We ran r2SCAN meta-GGA on Ag9Au2Zn in P4/mmm and found that its Ag 4d projected DOS at the Fermi level (states/eV per Ag atom) is 0.041, its Au 5d projected DOS at the Fermi level (states/eV per Au atom) is 0.058 and its Zn 3d projected DOS at the Fermi level (states/eV per Zn atom) is 0.005.